Calculated properties

Crystal; Space group; Case; Method; Remark; Result
SiO2 (amorphous, 4.1 surface OH per nm²); -; "surface O atom (bonded to Si, and to Al of the adsorbate; 2.2 Å below the adsorbate-free surface's top heavy atom) beside reacted AlHMe2 (split into C2H6Al (on O) and H (on Si)), adsorbed at a surface density of 0.69 × 10¹⁴ per cm²"; r2SCAN on r2SCAN+rVV10 geometries; "one small patch, and a learned potential made the glass; the surface is metastable, as it has a lower form; other products may be lower"; "ground-state QTAIM charge of O -1.63 e; Bader charge on core-ionised O, counting the hole's positive charge -0.91 e"
α-Al2O3; R-3c; Na on Al's site, charge -2, atom: O with 3 Al at 1.77 to 1.87 Å and 1 Na at 2.04 Å, 2.0 Å from the defect; r²SCAN; -; "O Bader charge q (ground state) -1.65 e; Δq_Bader(O) relative to the pristine bulk 0.03 e"
bixbyite indium(III) oxide; No. 206; O-site vacancy next to Mg replacing In, charge state +1, at the In site coordinated by 6 O at 2.13–2.23 Å; r²SCAN; -; "net atomic charge from Bader analysis for one O atom 2.0 Å from the center of the defect -1.34 e; net atomic charge from Bader analysis for one O atom 2.1 Å from the center of the defect -1.37 e; net atomic charge from Bader analysis for one O atom 2.5 Å from the center of the defect -1.33 e; net atomic charge from Bader analysis for one O atom 2.7 Å from the center of the defect -1.33 e; net atomic charge from Bader analysis for one In atom 2.8 Å from the center of the defect 1.86 e; net atomic charge from Bader analysis for one O atom 3.2 Å from the center of the defect -1.34 e"
InGaZnO4; P2/m; W on In's site next to a vacancy of In, Ga and Zn ordered in rows, charge 0, on the In site with 6 O at 2.15 to 2.21 Å and the In site with 6 O at 2.17 to 2.23 Å; r²SCAN; -; "net atomic charge from Bader analysis for one O atom 3.6 Å from the center of the defect -1.29 e; average net Bader charge of 2 oxygen atoms at a distance of 3.8 Å from the defect centre -1.27 e; net atomic charge from Bader analysis for one In atom 4.2 Å from the center of the defect 1.95 e; net atomic charge from Bader analysis for one In atom 4.3 Å from the center of the defect 1.94 e; net atomic charge from Bader analysis for one In atom 4.8 Å from the center of the defect 1.94 e"
metal-insulator-metal stack of amorphous HfO2 and amorphous SiO2 with TiN(001) electrodes (oxygen excess of 1.7 nm⁻²); -; "O atom (bonded to 1 Si at 1.59 Å and 1 Ti at 1.85 Å with an angle of 157°; 2.0 Å into the amorphous SiO2 from the electrode's outer plane) in a stack"; r²SCAN; one small model of the interface; "ground-state QTAIM charge of O -1.46 e; occupancy gain of the atom carrying the core hole (states within about ±1 eV of EF) -0.01"
TiN(001)/a-HfO2/TiN(001) (+5.2 O/nm²); -; "O atom (bonded to 4 Hf at 2.19 to 2.32 Å; 3.4 Å from the defect's centre; 4.9 Å into the amorphous HfO2 from the electrode's outer plane) at N on O's site (2.1 Å into the amorphous HfO2 from the electrode's outer plane) in a stack"; r²SCAN; "one small model of the interface; the stack has a lower, rebuilt form"; "ground-state QTAIM charge of O -1.38 e; occupancy gain of the atom carrying the core hole (states within about ±1 eV of EF) 0.00"
monoclinic hafnia; -; C interstitial defect, charge +2, atom: O with 1 C at 1.32 Å and 3 Hf at 2.25 to 2.49 Å, 1.3 Å from the defect; r²SCAN; -; "O Bader charge q (ground state) -1.31 e; Δq_Bader(O) relative to the pristine bulk -0.02 e"
ordered Hf0.5Zr0.5O2; No. 7; O interstitial next to Si replacing Hf, polar orthorhombic phase, Hf and Zr in alternate (001) planes, charge -2, on the O site with 2 Hf at 2.04 to 2.13 Å and 1 Zr at 2.17 Å and the O site with 2 Zr at 2.03 to 2.16 Å and 1 Hf at 2.13 Å, atom: O with 1 Si at 1.66 Å, 1 Hf at 2.18 Å and 1 Zr at 2.24 Å, part of the defect; r²SCAN; -; O Bader charge q (ground state) -1.48 e
anatase titania; No. 141; H interstitial defect next to F replacing O, charge +2, atom: O with 1 H at 0.98 Å and 3 Ti at 2.08 to 2.19 Å, 1.0 Å from the defect; r²SCAN; -; "O Bader charge q (ground state) -1.33 e; Δq_Bader(O) relative to the pristine bulk -0.17 e"
Ni; Fm-3m; interstitial O, ferromagnetic, most stable site, O next to 6 Ni; RPBE; -; "O Bader charge -1.03 e; volume of the O atom's Bader basin 7.5 Å^3; O magnetic moment 0.16 Bohr magnetons; change in total magnetic moment relative to the perfect crystal -0.5 Bohr magnetons"
O(2×2)/Ru(0001) surface with hcp-site O at 1/4 ML coverage; -; "surface O atom (bonded to 3 Ru, and to Si of the adsorbate; 0.4 Å above the adsorbate-free surface's top heavy atom) beside the adsorbed product of the step SiMe3(NMe2) → SiMe3* + NMe2*, adsorbed at a surface density of 0.99 × 10¹⁴ per cm²"; r2SCAN on r2SCAN+rVV10 geometries; the product may have lower forms; "ground-state QTAIM charge of O -1.33 e; Bader charge on core-ionised O, counting the hole's positive charge -0.88 e"
cubic yttria; No. 206; O interstitial next to a H interstitial defect, in the q = +1 charge state; r²SCAN; -; "net atomic charge from Bader analysis for one O atom 2.8 Å from the center of the defect -1.47 e; net atomic charge from Bader analysis for one Y atom 2.9 Å from the center of the defect 2.19 e; net atomic charge from Bader analysis for one Y atom 3.3 Å from the center of the defect 2.21 e; net atomic charge from Bader analysis for one Y atom 3.4 Å from the center of the defect 2.19 e; net atomic charge from Bader analysis for one Y atom 3.7 Å from the center of the defect 2.20 e; net atomic charge from Bader analysis for one Y atom 3.8 Å from the center of the defect 2.21 e"
orthorhombic Hf0.5Zr0.5O2 between TiN(111) electrodes with 5.6 more O per nm²; -; "O atom (bonded to 2 Hf at 2.11 to 2.27 Å and 2 Zr at 2.19 to 2.23 Å; 2.6 Å from the defect's centre; 4.1 Å into the orthorhombic Hf0.5Zr0.5O2 from the electrode's outer plane that the polarization points away from) at interstitial H (2.2 Å into the orthorhombic Hf0.5Zr0.5O2 from the electrode's outer plane that the polarization points away from) in a stack"; r²SCAN; "one small model of the interface; the oxide has a head-to-head domain wall"; "ground-state QTAIM charge of O -1.37 e; occupancy gain of the atom carrying the core hole (states within about ±1 eV of EF) 0.00"
zinc(II) oxide (ZnO); -; H interstitial defect next to Na replacing Zn, charge 0, atom: O with 1 H at 0.98 Å, 3 Zn at 2.10 to 2.11 Å and 1 Na at 2.27 Å, 1.0 Å from the defect; r²SCAN; -; "O Bader charge q (ground state) -1.31 e; Δq_Bader(O) relative to the pristine bulk -0.04 e"
rutile stannic oxide; No. 136; In replacing Sn next to F replacing O, in the q = 0 charge state; r²SCAN; -; "net atomic charge from Bader analysis for one O atom 2.1 Å from the center of the defect -1.27 e; average net Bader charge of 2 oxygen atoms at a distance of 2.3 Å from the defect centre -1.27 e; net atomic charge from Bader analysis for one O atom 2.6 Å from the center of the defect -1.28 e; net atomic charge from Bader analysis for one Sn atom 2.6 Å from the center of the defect 2.58 e; net atomic charge from Bader analysis for one Sn atom 3.0 Å from the center of the defect 2.58 e; average net Bader charge of 2 oxygen atoms at a distance of 3.1 Å from the defect centre -1.28 e"
InP(110) (clean surface); -; O atom (bonded to C, and to In of the surface) of intact adsorbed acetic acid, adsorbed at a surface density of 0.68 × 10¹⁴ per cm²; r2SCAN on r2SCAN+rVV10 geometries; -; ground-state QTAIM charge of O -1.26 e